DFT results

[PET-OMAD-S (machine-learned potential)] Zr2TiNi (P4/mmm): elastic stiffness c44 = 51.24 GPa, ν (Hill average) = 0.360, longitudinal wave speed c_L in a polycrystal = 4.745 km s⁻¹, transverse elastic wave velocity in the polycrystal = 2.222 km s⁻¹, Debye temperature (elastic) = 286.2 K
[DFT (PBEsol)] In7P2As2Sb3 (R3m): elastic stiffness c44 = 21.01 GPa, ν (Hill average) = 0.304, empirical Vickers hardness estimate = 3.469 GPa, longitudinal wave speed c_L in a polycrystal = 3.866 km s⁻¹, transverse elastic wave velocity in the polycrystal = 2.053 km s⁻¹, Debye temperature (elastic) = 219.7 K
[PET-OMAD-S (machine-learned potential)] BaPtAl6 (P4/mmm): elastic stiffness c44 = 45.37 GPa, ν (Hill average) = 0.258, longitudinal wave speed c_L in a polycrystal = 4.988 km s⁻¹, transverse elastic wave velocity in the polycrystal = 2.849 km s⁻¹, Debye temperature (elastic) = 345.1 K
[SevenNet-0 (machine-learned potential)] NaCaInF6 (P3): elastic stiffness c44 = 35.49 GPa, ν (Hill average) = 0.309, longitudinal wave speed c_L in a polycrystal = 5.419 km s⁻¹, transverse elastic wave velocity in the polycrystal = 2.849 km s⁻¹, Debye temperature (elastic) = 412.4 K
[PET-OMAD-S (machine-learned potential)] BaCdGa (P6_3/mmc): elastic stiffness c44 = 16.80 GPa, ν (Hill average) = 0.303, longitudinal wave speed c_L in a polycrystal = 2.735 km s⁻¹, transverse elastic wave velocity in the polycrystal = 1.453 km s⁻¹, Debye temperature (elastic) = 156.4 K
[PET-OMat-S (machine-learned potential)] Ba4CuZn (P4/mmm): elastic stiffness c44 = 7.00 GPa, ν (Hill average) = 0.245, longitudinal wave speed c_L in a polycrystal = 2.417 km s⁻¹, transverse elastic wave velocity in the polycrystal = 1.404 km s⁻¹, Debye temperature (elastic) = 133.5 K
[PET-OMat-S (machine-learned potential)] Ta3HfV2C6 (P4mm): elastic stiffness c44 = 147.4 GPa, ν (Hill average) = 0.239, longitudinal wave speed c_L in a polycrystal = 6.741 km s⁻¹, transverse elastic wave velocity in the polycrystal = 3.947 km s⁻¹, Debye temperature (elastic) = 589.2 K
[DFT (PBEsol)] In2AlAs2Sb (P3m1): elastic stiffness c44 = 23.58 GPa, ν (Hill average) = 0.293, empirical Vickers hardness estimate = 3.895 GPa, longitudinal wave speed c_L in a polycrystal = 4.137 km s⁻¹, transverse elastic wave velocity in the polycrystal = 2.238 km s⁻¹, Debye temperature (elastic) = 243.8 K
[PET-OMat-S (machine-learned potential)] LaCoGa3 (I4mm): elastic stiffness c44 = 32.93 GPa, ν (Hill average) = 0.320, longitudinal wave speed c_L in a polycrystal = 4.080 km s⁻¹, transverse elastic wave velocity in the polycrystal = 2.098 km s⁻¹, Debye temperature (elastic) = 261.4 K
[MACE-MPA-0 (machine-learned potential)] LaPtCuGa (R3m): elastic stiffness c44 = 21.41 GPa, ν (Hill average) = 0.332, longitudinal wave speed c_L in a polycrystal = 3.291 km s⁻¹, transverse elastic wave velocity in the polycrystal = 1.650 km s⁻¹, Debye temperature (elastic) = 200.7 K
[PET-MAD-S 1.6 (machine-learned potential)] Hg2ZnSSe2 (P3m1): elastic stiffness c44 = 15.18 GPa, ν (Hill average) = 0.352, longitudinal wave speed c_L in a polycrystal = 3.298 km s⁻¹, transverse elastic wave velocity in the polycrystal = 1.575 km s⁻¹, Debye temperature (elastic) = 177.8 K
[PET-OMat-S (machine-learned potential)] Hf3Ru2Pt (P4/mmm): elastic stiffness c44 = 65.16 GPa, ν (Hill average) = 0.347, longitudinal wave speed c_L in a polycrystal = 4.277 km s⁻¹, transverse elastic wave velocity in the polycrystal = 2.071 km s⁻¹, Debye temperature (elastic) = 266.8 K
[PET-OMat-S (machine-learned potential)] La3Cu (P4/mmm): elastic stiffness c44 = 21.49 GPa, ν (Hill average) = 0.263, longitudinal wave speed c_L in a polycrystal = 2.861 km s⁻¹, transverse elastic wave velocity in the polycrystal = 1.622 km s⁻¹, Debye temperature (elastic) = 172.3 K
[PET-OMat-S (machine-learned potential)] Li3YAs2 (P-3m1): elastic stiffness c44 = 45.62 GPa, ν (Hill average) = 0.187, longitudinal wave speed c_L in a polycrystal = 5.323 km s⁻¹, transverse elastic wave velocity in the polycrystal = 3.304 km s⁻¹, Debye temperature (elastic) = 417.0 K
[Stillinger-Weber (force field)] Cd4ZnSeTe4 (R3m): elastic stiffness c44 = 18.86 GPa, ν (Hill average) = 0.300, longitudinal wave speed c_L in a polycrystal = 3.610 km s⁻¹, transverse elastic wave velocity in the polycrystal = 1.929 km s⁻¹, Debye temperature (elastic) = 203.2 K
[EAM (force field)] Pt5Mg (P4/mmm): elastic stiffness c44 = 34.48 GPa, ν (Hill average) = 0.382, longitudinal wave speed c_L in a polycrystal = 3.572 km s⁻¹, transverse elastic wave velocity in the polycrystal = 1.561 km s⁻¹, Debye temperature (elastic) = 208.7 K
[MACE-MPA-0 (machine-learned potential)] Sb3GaN4 (P3m1): elastic stiffness c44 = 23.01 GPa, ν (Hill average) = 0.422, longitudinal wave speed c_L in a polycrystal = 4.128 km s⁻¹, transverse elastic wave velocity in the polycrystal = 1.518 km s⁻¹, Debye temperature (elastic) = 203.0 K
[DFT (PBEsol)] MoTaO4 (P-421m): elastic stiffness c44 = 112.5 GPa, ν (Hill average) = 0.316, longitudinal wave speed c_L in a polycrystal = 7.137 km s⁻¹, transverse elastic wave velocity in the polycrystal = 3.706 km s⁻¹, Debye temperature (elastic) = 550.6 K
[SevenNet-0 (machine-learned potential)] ScHf3N2S2 (P3m1): elastic stiffness c44 = 67.30 GPa, ν (Hill average) = 0.294, longitudinal wave speed c_L in a polycrystal = 5.004 km s⁻¹, transverse elastic wave velocity in the polycrystal = 2.701 km s⁻¹, Debye temperature (elastic) = 368.3 K
[GFN1-xTB (tight binding)] In5P4As (I-4m2): elastic stiffness c44 = 28.04 GPa, ν (Hill average) = 0.345, empirical Vickers hardness estimate = 3.379 GPa, longitudinal wave speed c_L in a polycrystal = 4.446 km s⁻¹, transverse elastic wave velocity in the polycrystal = 2.165 km s⁻¹, Debye temperature (elastic) = 241.7 K
[DFT (PBEsol)] Y2NiZn (Fm-3m): elastic stiffness c44 = 36.00 GPa, orientationally averaged unscreened plasma frequency = 4.071 eV, orientationally averaged ρλ figure of merit = 14.91 10⁻¹⁶ Ω m², ν (Hill average) = 0.304, longitudinal wave speed c_L in a polycrystal = 4.533 km s⁻¹, transverse elastic wave velocity in the polycrystal = 2.406 km s⁻¹
[PET-MAD-S 1.6+D3(BJ) (machine-learned potential)] strontium hexafluorotitanate (R-3m): elastic stiffness c44 = 21.64 GPa, ν (Hill average) = 0.335, longitudinal wave speed c_L in a polycrystal = 5.020 km s⁻¹, transverse elastic wave velocity in the polycrystal = 2.502 km s⁻¹, Debye temperature (elastic) = 357.9 K
[PET-OMat-S (machine-learned potential)] MgZn2WN4 (I-42m): elastic stiffness c44 = 78.02 GPa, ν (Hill average) = 0.302, longitudinal wave speed c_L in a polycrystal = 5.740 km s⁻¹, transverse elastic wave velocity in the polycrystal = 3.055 km s⁻¹, Debye temperature (elastic) = 434.8 K
[MACE-MPA-0 (machine-learned potential)] InYTe2 (R3m): elastic stiffness c44 = 16.07 GPa, ν (Hill average) = 0.232, longitudinal wave speed c_L in a polycrystal = 3.007 km s⁻¹, transverse elastic wave velocity in the polycrystal = 1.776 km s⁻¹, Debye temperature (elastic) = 179.2 K